Computed values

Task: estimate the r²SCAN+rVV10 with HSE06 band edges result for 1L-PtTeSe/1L-Mo₀.₇₅W₀.₂₅Se₂.
Answer: CBO (PtTeSe relative to Mo₀.₇₅W₀.₂₅Se₂) -0.726 eV

Task: estimate the r²SCAN+rVV10 result for a NdPt₂(111)/PtCoO₂(0001) junction.
Answer: work of interfacial separation 5.23 J/m², minimum atom–atom distance between film and substrate 2.69 Å and ΔΦ (NdPt₂ relative to PtCoO₂) -1.66 eV

Q: What does r²SCAN with hybrid band edges give for an a-Ba₀.₈Zr₀.₂O₁.₂ gate dielectric on GaN (remark: a learned potential made the glass)?
A: The valence-band offset ΔEv (barrier for holes) is 0.147 eV.

Q: What does r2SCAN give for Ge(TeO₃)₂ in P2₁/c?
A: The magnetic moment is 0.0 μ_B/atom.

Task: estimate the r2SCAN result for a CoSi₂/Si(110) Schottky contact, with interfacial S.
Answer: interfacial energy 1.01 J/m²

Task: estimate the r²SCAN+rVV10 with HSE06 band edges result for RbH(100)/K₂HgO₂(001), fit 2.
Answer: VBO (RbH relative to K₂HgO₂) 0.338 eV and CBO (RbH relative to K₂HgO₂) 0.953 eV

Task: estimate the r²SCAN+rVV10 result for a LiBr(100)/Tb₂O₂Te(101) junction, fit 2.
Answer: work of interfacial separation 0.837 J/m², minimum atom–atom distance between film and substrate 1.86 Å and interfacial dipole energy 1.18 eV

Q: What does r²SCAN+rVV10 give for Pnma Co2Si(001) on Fm-3m Au(100), fit 4?
A: The work of interfacial separation is 2.89 J/m², the minimum atom–atom distance between film and substrate is 2.40 Å and the ΔΦ (Co₂Si relative to Au) is -0.386 eV.

Task: estimate the r²SCAN+rVV10 result for a HgF₂(110)/Ge(110) junction, fit 2.
Answer: work of interfacial separation 2.31 J/m², minimum atom–atom distance between film and substrate 1.79 Å and interfacial dipole energy 0.834 eV

Task: estimate the r²SCAN+rVV10 result for a LaH₂(111)/α-W(110) junction.
Answer: work of interfacial separation 2.52 J/m², minimum atom–atom distance between film and substrate 1.87 Å and ΔΦ (LaH₂ relative to W) -2.46 eV

Task: estimate the r²SCAN+rVV10 result for a PtGeSe(010)/BaSnO₃(100) junction.
Answer: work of interfacial separation 0.632 J/m², minimum atom–atom distance between film and substrate 2.82 Å and interfacial dipole energy -0.750 eV

Task: estimate the r²SCAN+rVV10 result for 1L-CdI₂/1L-PtO₂.
Answer: Eb 13.0 meV Å⁻², interlayer spacing 3.17 Å and interface dipole potential step -0.178 eV

Q: What does r²SCAN+rVV10 give for a hexagonal MoS₂(0001)/SrF₂(111) junction?
A: The work of interfacial separation is 0.274 J/m², the minimum atom–atom distance between film and substrate is 2.91 Å and the interfacial dipole energy is -0.00706 eV.

Q: What does r²SCAN+rVV10 give for monolayer MoSSe (Se side down) on Rh(111)?
A: The unrelaxed separation energy per unit area is 1.39 J/m², the interfacial spacing is 2.37 Å, the work function Φ of the contact is 5.23 eV and the vacuum level change (sheet-covered minus bare surface) is 0.117 eV.

Q: What does an optimally tuned hybrid give for Mg₄TiN₄ in P1̄?
A: The calculated band gap is 3.0 eV.

Q: What does r²SCAN+rVV10 give for P63/mmc YCuO2(11-20) on P63mc ZnO(10-10)?
A: The work of interfacial separation is 1.57 J/m², the minimum atom–atom distance between film and substrate is 1.99 Å and the interfacial dipole energy is -0.770 eV.

Task: estimate the r2SCAN result for a Ru/Ga₂AsSb(001) Schottky contact.
Answer: interfacial energy 0.902 J/m²

Task: estimate the a dielectric-dependent hybrid + SOC result for the junction between LaInO₃ and SrHfO₃ grown on BaSn₀.₅Ti₀.₅O₃(001) (remark: this method failed a lab check: barrier for electrons).
Answer: CBO (SrHfO₃ relative to LaInO₃) 0.879 eV

Task: estimate the r²SCAN+rVV10 with HSE06 band edges result for the Ag(110)/YSF(101̄0) contact, fit 2 (remark: this method failed a lab check: a barrier's change between two metals on one substrate).
Answer: Schottky barrier height for electrons 0.388 eV and Schottky barrier height for holes 3.15 eV

Q: What does r²SCAN+rVV10 with HSE06 band edges give for F-43m BN(110) on P3121 GeO2(10-11)?
A: The VBO (BN relative to GeO₂) is 1.54 eV and the CBO (BN relative to GeO₂) is 1.90 eV.

Task: estimate the HSE06 + SOC result for the junction between GaP and InGaP (In content 31.25%) grown on AlP₀.₉₃₇₅Sb₀.₀₆₂₅(001).
Answer: CBO (In₀.₃₁₂₅Ga₀.₆₈₇₅P relative to GaP) 0.129 eV, VBO (GaP relative to In₀.₃₁₂₅Ga₀.₆₈₇₅P) -0.0357 eV, calculated bandgap of GaP 2.02 eV and calculated bandgap of In₀.₃₁₂₅Ga₀.₆₈₇₅P 2.11 eV

Q: What does r²SCAN+rVV10 with HSE06 band edges give for P212121 BaSiO3(001) on Fm-3m SrSe(100)?
A: The VBO (BaSiO₃ relative to SrSe) is -2.86 eV and the CBO (BaSiO₃ relative to SrSe) is 0.657 eV.

Task: estimate the r²SCAN+rVV10 result for an Ir₃Si(101)/Mg(101̄0) junction.
Answer: work of interfacial separation 3.42 J/m², minimum atom–atom distance between film and substrate 2.51 Å and ΔΦ (Ir₃Si relative to Mg) 1.51 eV

Q: What does r²SCAN+rVV10 with HSE06 band edges give for AlGaAs₂(100) [zincblende (110)]/SrTiO₃(110)?
A: The VBO (AlGaAs₂ relative to SrTiO₃) is 3.15 eV and the CBO (AlGaAs₂ relative to SrTiO₃) is 1.57 eV.